Computed values

optB88-vdW//rev-vdW-DF2 predicts that the elementary step O2* → 2O* on Ru(0001) in the presence of 9.8 CO* per nm² (A = 1.02 nm²) (remark: the same calculation in rev-vdW-DF2 missed its lab check on clean surfaces' barriers; any barrier to entering the layer is left out) has an apparent activation barrier, referenced to the gas-phase reactant of -1.84 eV.

optB88-vdW//rev-vdW-DF2 gives the reaction IrCp(CO)2* → IrCp(CO)* + CO* on Ir(111) precovered with 1.9 (Cp) per nm² (A = 1.61 nm²) (remark: the same calculation in rev-vdW-DF2 missed its lab check on clean surfaces' barriers; the layer has a lower arrangement that the search missed) an apparent activation barrier, referenced to the gas-phase reactant of -2.99 eV and a difference in gas-referenced transition-state energy between the covered and clean surfaces (covered − clean) of 0.19 eV.